1. Hf4Rh3Cu (I4/mmm): r²SCAN plasma frequency 4.67 eV, rms Fermi velocity 4.53 ×10⁵ m/s, resistivity times mean free path 11.0 ×10⁻¹⁶ Ω m², lowest plasma frequency 4.25 eV, highest plasma frequency 4.86 eV, resistivity times mean free path along best axis 10.1 ×10⁻¹⁶ Ω m²